Calculated properties

Crystal	System	Method	Remark	Result
bare (111) face of copper	reaction Ru(EtCp)2 → C14H17Ru* + H* (by C-H scission; Ru(EtCp)2 = bis(ethylcyclopentadienyl)ruthenium) at a full inhibitor layer of butylsilane (bound by SiH3(nBu) → SiC4H11* + ½ H2; 6.1 per nm²), A = 1.48 nm² per cell	rev-vdW-DF2//r2SCAN+rVV10	not checked against measurements; a surface atom is drawn up, over an unknown barrier; from a constrained structure, not a true saddle	energy of the transition state with respect to the separated reactants 4.47 eV; ΔE‡ (from the adsorbed state) 4.91 eV; change in transition-state energy on inhibition, inhibited minus uninhibited, most favourable site on each surface 4.13 eV
clean TiN (100) facet	reaction ZnEt2 → ZnEt* + Et* (ZnEt2 = diethylzinc) at a full inhibitor layer of aniline (bound by aniline → C6H6N* + ½ H2; 4.5 per nm²), supercell area 1.78 nm², p_gas = 10 Pa	transition-state theory on optB88-vdW//r2SCAN+rVV10	not checked against measurements; the product can fall back, so it assumes a further step that takes 1 s; with estimated vibrations	log10 of the site-normalised net rate (s⁻¹) at 150 °C, parallel reactions not considered -30.8; log10 of the site-normalised net rate (s⁻¹) at 250 °C, parallel reactions not considered -27.5; log10 of the site-normalised net rate (s⁻¹) at 350 °C, parallel reactions not considered -25.2
amorphous HfO2 with 6.7 OH/nm²	reaction [C2H5O]* + Hf(NEtMe)4 → NEtMe* + [C2H5O]Hf(NEtMe)3 (Hf(NEtMe)4 = tetrakis(ethylmethylamido)hafnium) at a full inhibitor layer of ethanol (bound by EtOH + OH* → C2H5O* + H2O; 5.9 per nm²), less one molecule per cell,, A = 1.19 nm² per cell	HSE06-D3(BJ)//r2SCAN+rVV10	not checked against measurements; one patch of a glass that a learned potential made	ΔE, separated reactants → adsorbed products -0.59 eV
methylated amorphous SiO2 (a model of SiOCH), with 2.8 Si-CH3 and 1.4 OH per nm², carrying the product of O-H* + Mo(PhEt)2 → O-Mo(PhEt)(PhEt·H)*	reaction Mo(PhEt)(PhEt·H)* + H2 → MoH(PhEt)(PhEt·H)* + H* (with that H on an atom that held the fragment), A = 1.45 nm² per cell	r2SCAN+rVV10	a product has no bond to the surface, and might desorb; one patch of a glass that a learned potential made; other bonds change too; the precursor's own reaction is doubtful; the slab may have a lower form	final-state (FS) bond length of the new H–O bond 0.98 angstrom; final-state (FS) bond length of the new Mo–H bond 1.73 angstrom
bare W(110)	reaction AlMe3 → C3H8Al* + H* (by C-H scission; AlMe3 = trimethylaluminium) at a full inhibitor layer of butanethiol (bound by BuSH → C4H9S* + ½ H2; 6.1 per nm²), less one molecule per cell,, 1.48 nm² cell, gas at 10 Pa	transition-state theory on r2SCAN+rVV10	not checked against measurements; from a constrained structure, not a true saddle; the inhibitors move aside, over an unknown barrier; the reference layer relaxed to a lower form; the top may be a constrained point on the way into the layer; with estimated vibrations	log10 of the first-order pre-exponential factor for reaction of the adsorbed species in s⁻¹ at 250 °C 12.1
bare (0001) face of ruthenium	tris(acetylacetonato)rhodium adsorbed on a full inhibitor layer of aniline (bound by aniline → C6H6N* + ½ H2; 1.9 per nm²), A = 1.57 nm² per cell	transition-state theory on rev-vdW-DF2//r2SCAN+rVV10	not checked against measurements; with estimated vibrations	Arrhenius activation energy for molecular desorption (250 °C) 0.71 eV; lg(k_des/s⁻¹), molecular desorption, T = 150 °C 10.3; lg(k_des/s⁻¹), molecular desorption, T = 250 °C 11.9; lg(k_des/s⁻¹), molecular desorption, T = 350 °C 13.0